| Crystal | System | Functional | Remark | Result |
|---|---|---|---|---|
| adsorbed Ru cluster of size n = 5 on Co(0001) | without surface reaction | RPBE | the same calculation in r2SCAN+rVV10 missed its lab check | energy of the heaped or upright form less the flat-lying form 0.61 eV |
| gas-phase dissociative electron attachment e⁻ + MoMe(CO)3 → Mo(CO)3 + CH3⁻ | - | r2SCAN-D4//ωB97X-D3(BJ) | not checked against measurements | 0 K thermochemical threshold energy 1.76 eV |